Calculated properties

According to r²SCAN+rVV10, the removal of one surface atom as GaBr3(g) on reconstructed, initially clean β-Ga$_{2}$O$_{3}$(010) slab with 2 Br substituted for each of 5.1 O atoms per nm² (surface area of 1.37 nm² per cell) (remark: not checked against measurements; a rebuilt layer, which a real surface needn't reach; an upper bound) has a removal energy of the most easily removed site found, with surface species providing any ligands of 0.85 eV.
At the r²SCAN+rVV10 level, the removal of one surface atom as SiH4(g) on rearranged form of bare C54-TiSi2(001), after adsorbing 3.8 H per nm² (surface area of 1.57 nm² per cell) (remark: not checked against measurements; an upper bound) shows a removal energy of the most easily removed site found, with surface species providing any ligands of 1.26 eV.
At the HSE06//r²SCAN+rVV10 level, the removal of one surface atom as SiF4(g) on F-substituted β-Si$_{3}$N$_{4}$(10-10) (4.5 N nm⁻² removed from the bare surface, 3 F added per N removed) (surface area of 1.32 nm² per cell) (remark: not checked against measurements; a rebuilt layer, which a real surface needn't reach; an upper bound) shows a removal energy of the most easily removed site found, with surface species providing any ligands of 5.36 eV.
According to r²SCAN+rVV10, the removal of one surface atom as Cu(g) on initially bare Cu(111), after adsorbing 4.6 I per nm² (0.66 nm² cell) (remark: not checked against measurements; an upper bound) has a removal energy of the most easily removed site found, with surface species providing any ligands of 4.75 eV.
At the rev-vdW-DF2//r²SCAN+rVV10 level, the removal of one surface atom as SiH4(g) on H-covered Si(111) at 3.9 H atoms/nm², starting from the clean (2×2) reconstruction with adatoms and rest atoms (surface area of 1.53 nm² per cell) (remark: not checked against measurements; an upper bound) shows a removal energy of the most easily removed site found, with surface species providing any ligands of 4.65 eV.
At the rev-vdW-DF2//r²SCAN+rVV10 level, the removal of one surface atom as AlO(g) on initially bare NiAl(110), after adsorbing 8.7 O per nm² (0.92 nm² cell) (remark: not checked against measurements; a rebuilt layer, which a real surface needn't reach; an upper bound; r2SCAN+rVV10's magnetism here may be an artefact) shows a removal energy of the most easily removed site found, with surface species providing any ligands of 6.74 eV.
According to r²SCAN+rVV10, the removal of one surface atom as SiF4(g) on (101)-oriented α-cristobalite SiO$_{2}$ whose surface, originally holding 4.9 F/nm², has lost 3.7 O/nm² and gained 2 F for every O lost (surface area of 1.63 nm² per cell) (remark: not checked against measurements; an upper bound) has a removal energy of the most easily removed site found, with surface species providing any ligands of 2.03 eV.
At the r²SCAN+rVV10 level, the removal of one surface atom as SiCl4(g) on initially bare Si0.5Ge0.5(100), with buckled dimers (p(2×2)), after adsorbing 4.9 HCl per nm² (surface area of 1.23 nm² per cell) (remark: not checked against measurements; a rebuilt layer, which a real surface needn't reach; an upper bound; one random arrangement of the alloy) shows a removal energy of the most easily removed site found, with surface species providing any ligands of 2.69 eV.
According to RPBE//r²SCAN+rVV10, the removal of one surface atom as HfF4(g) on initially bare monoclinic HfO2(-111), after replacing 10.7 O per nm² by 2 F each (1.31 nm² cell) (remark: not checked against measurements; a rebuilt layer, which a real surface needn't reach; an upper bound) has a removal energy of the most easily removed site found, with surface species providing any ligands of 1.40 eV.
According to RPBE//r²SCAN+rVV10, the removal of one surface atom as H2O(g) on rutile-type TiO$_{2}$(110) slab with 3.5 HF per nm² adsorbed on its originally bare surface (surface area of 1.15 nm² per cell) (remark: not checked against measurements; a rebuilt layer, which a real surface needn't reach; an upper bound; sensitive to the slab's thickness) has a removal energy of the most easily removed site found, with surface species providing any ligands of 0.42 eV.
At the r²SCAN+rVV10 level, the removal of one surface atom as InF3(g) on rearranged OH-bearing amorphous InGaZnO$_{4}$ surface at an adsorbed HF coverage of 5.2 nm⁻² (surface area of 1.16 nm² per cell) (remark: not checked against measurements; a rebuilt layer, which a real surface needn't reach; an upper bound; one patch of a glass that a learned potential made) shows a removal energy of the most easily removed site found, with surface species providing any ligands of 4.86 eV.
According to RPBE//r²SCAN+rVV10, the removal of one surface atom as GeCl2(g) on initially bare Ge(100), with buckled dimers (p(2×2)), after adsorbing 4.7 HCl per nm² (1.28 nm² cell) (remark: not checked against measurements; a rebuilt layer, which a real surface needn't reach; an upper bound) has a removal energy of the most easily removed site found, with surface species providing any ligands of 0.59 eV.
At the rev-vdW-DF2//r²SCAN+rVV10 level, the removal of one surface atom as InBr3(g) on initially clean InP(110) with 8.2 adsorbed HBr molecules per nm² (surface area of 1.47 nm² per cell) (remark: not checked against measurements; a rebuilt layer, which a real surface needn't reach; an upper bound) shows a removal energy of the most easily removed site found, with surface species providing any ligands of 2.59 eV.
At the r²SCAN+rVV10 level, the removal of one surface atom as NiCl2(g) on initially bare Ni(111), after adsorbing 9.6 Cl per nm² (0.62 nm² cell) (remark: not checked against measurements; an upper bound; its electronic state is in doubt) shows a removal energy of the most easily removed site found, with surface species providing any ligands of 1.97 eV.
According to rev-vdW-DF2//r²SCAN+rVV10, the removal of one surface atom as H2O(g) on reconstructed fluorinated monoclinic ZrO$_{2}$(-111) surface bearing F, after adsorption of 4.5 HF/nm² (surface area of 1.33 nm² per cell) (remark: not checked against measurements; a rebuilt layer, which a real surface needn't reach; an upper bound) has a removal energy of the most easily removed site found, with surface species providing any ligands of 1.31 eV.
At the RPBE//r²SCAN+rVV10 level, the removal of one surface atom as LaCl3(g) on Cl-substituted hydroxylated hexagonal La$_{2}$O$_{3}$(0001) (rearranged OH termination, 7.5 OH replaced per nm²) (surface area of 1.20 nm² per cell) (remark: not checked against measurements; a rebuilt layer, which a real surface needn't reach; an upper bound) shows a removal energy of the most easily removed site found, with surface species providing any ligands of 2.31 eV.
According to RPBE//r²SCAN+rVV10, the removal of one surface atom as AlCl3(g) on AlN(10-10), with one OH on each top Al and one H on each top N, after adsorbing 6.5 HCl per nm² (surface area of 0.93 nm² per cell) (remark: not checked against measurements; a rebuilt layer, which a real surface needn't reach; an upper bound; the starting surface has a lower form) has a removal energy of the most easily removed site found, with surface species providing any ligands of 3.98 eV.
According to HSE06//r²SCAN+rVV10, the removal of one surface atom as AlF3(g) on rearranged F-containing amorphous Al$_{2}$O$_{3}$ after replacement of 0.9 O/nm² with 2 F each (surface area of 1.11 nm² per cell) (remark: not checked against measurements; an upper bound; one patch of a glass that a learned potential made) has a removal energy of the most easily removed site found, with surface species providing any ligands of 3.52 eV.
According to rev-vdW-DF2//r²SCAN+rVV10, the removal of one surface atom as RuCl4(g) on bare Ru(0001) following chlorine adsorption, 15.9 × 10¹⁴ cm⁻² Cl added (surface area of 0.76 nm² per cell) (remark: not checked against measurements; a rebuilt layer, which a real surface needn't reach; an upper bound) has a removal energy of the most easily removed site found, with surface species providing any ligands of 1.44 eV.
According to r²SCAN+rVV10, the removal of one surface atom as SO2(g) on single-layer MoS$_{2}$ after substitution of 2.9 S/nm² by O (surface area of 1.40 nm² per cell) (remark: not checked against measurements; an upper bound) has a removal energy of the most easily removed site found, with surface species providing any ligands of 8.83 eV.
According to rev-vdW-DF2//r²SCAN+rVV10, the removal of one surface atom as Ti(g) on initially bare TiN(100) after replacing 11.2 N per nm² with O (surface area of 0.71 nm² per cell) (remark: not checked against measurements; an upper bound; r2SCAN+rVV10's magnetism here may be an artefact; the slab may be too thin) has a removal energy of the most easily removed site found, with surface species providing any ligands of 5.45 eV.
According to rev-vdW-DF2//r²SCAN+rVV10, the removal of one surface atom as SiF4(g) on initially bare CoSi2(111), ending in a Si-Co-Si trilayer, after adsorbing 12.8 F per nm² (surface area of 1.10 nm² per cell) (remark: not checked against measurements; a rebuilt layer, which a real surface needn't reach; an upper bound) has a removal energy of the most easily removed site found, with surface species providing any ligands of 0.50 eV.
According to RPBE//r²SCAN+rVV10, the removal of one surface atom as Ru(g) on RuAl(110) surface carrying 12.0 adsorbed sulfur atoms per nm², with no adsorbates beforehand (surface area of 1.00 nm² per cell) (remark: not checked against measurements; a rebuilt layer, which a real surface needn't reach; an upper bound; r2SCAN+rVV10's magnetism here may be an artefact) has a removal energy of the most easily removed site found, with surface species providing any ligands of 5.95 eV.
At the RPBE//r²SCAN+rVV10 level, the removal of one surface atom as YCl3(g) on initially clean bixbyite Y$_{2}$O$_{3}$(111) after adsorption of 4.6 HCl/nm² (surface area of 1.94 nm² per cell) (remark: not checked against measurements; a rebuilt layer, which a real surface needn't reach; an upper bound) shows a removal energy of the most easily removed site found, with surface species providing any ligands of 3.74 eV.
According to RPBE//r²SCAN+rVV10, the removal of one surface atom as AlCl3(g) on bare Al(110) following chlorine adsorption, 8.9 × 10¹⁴ cm⁻² Cl added (surface area of 0.90 nm² per cell) (remark: not checked against measurements; a rebuilt layer, which a real surface needn't reach; an upper bound) has a removal energy of the most easily removed site found, with surface species providing any ligands of 0.20 eV.
At the rev-vdW-DF2//r²SCAN+rVV10 level, the removal of one surface atom as MgCl2(g) on MgO(100), bare before modification, with each of 0.7 O per nm² replaced by 2 Cl (surface area of 1.41 nm² per cell) (remark: not checked against measurements; an upper bound) shows a removal energy of the most easily removed site found, with surface species providing any ligands of 5.26 eV.
According to r²SCAN+rVV10, the removal of one surface atom as MoOF4(g) on Mo(110), with half a layer of O in threefold hollows (2×1), after adsorbing 14.3 F per nm² (1.12 nm² cell) (remark: not checked against measurements; a rebuilt layer, which a real surface needn't reach; an upper bound) has a removal energy of the most easily removed site found, with surface species providing any ligands of 3.78 eV.
At the rev-vdW-DF2//r²SCAN+rVV10 level, the removal of one surface atom as GaF3(g) on GaN (0001) face bearing NH$_{3}$ on one in four first-layer Ga atoms and NH$_{2}$ on all the others, once F has displaced 8.6 NH$_{2}$/nm² (surface area of 1.05 nm² per cell) (remark: not checked against measurements; an upper bound; the polar slab has an unscreened field) shows a removal energy of the most easily removed site found, with surface species providing any ligands of 6.60 eV.